DFT results

According to PBEsol, Nb2Pt2SSe7 (space group Pm) (remark: doubtful: it includes the strain energy of another functional's geometry) has a formation enthalpy of -0.56 eV atom⁻¹.
At the r2SCAN level, Sn2Si4C3Ge3 (space group P3m1, #156) shows a formation enthalpy of 0.40 eV atom⁻¹.
At the PET-OMat-S (machine-learned potential) level, TiP-type HfP (space group P63/mmc, #194) shows a formation enthalpy of -1.31 eV atom⁻¹.
At the rev-vdW-DF2 level, a 2D form of α-GeSe (space group Pnma, #62) (thickness 1 layer) shows a formation enthalpy of -0.13 eV atom⁻¹.
At the PBEsol level, SnGe4Si (space group Imm2) shows a formation enthalpy of 0.06 eV atom⁻¹.
According to PBEsol, LaYO3 (space group C2/m, #12) (remark: doubtful: it includes the strain energy of another functional's geometry) has a formation enthalpy of -3.53 eV atom⁻¹.
According to PBE, ordered AlP0.2As0.8 (space group R3m, #160) has a formation enthalpy of -0.51 eV atom⁻¹.
According to LDA, a 2D form of ZrSnS4 (space group P2/m, #10) (thickness 1 layer) (remark: doubtful: it includes the strain energy of another functional's geometry) has a formation enthalpy of -0.97 eV atom⁻¹.
According to PBEsol, Ta2NbGe3Si3 (space group C2, #5) has a formation enthalpy of -0.47 eV atom⁻¹.
At the vdW-DF-cx level, Ti3Co2NiSi3 (space group Amm2, #38) (remark: doubtful: it includes the strain energy of another functional's geometry) shows a formation enthalpy of -0.84 eV atom⁻¹.
According to PW91, ordered Al0.5Ga1.5O3 (space group Pm, #6) (remark: doubtful: it includes the strain energy of another functional's geometry) has a formation enthalpy of -2.06 eV atom⁻¹.
At the PBE level, ordered Hf0.5Zr0.5O2 (space group Pmmn, #59) (remark: doubtful: it includes the strain energy of another functional's geometry) shows a formation enthalpy of -3.46 eV atom⁻¹.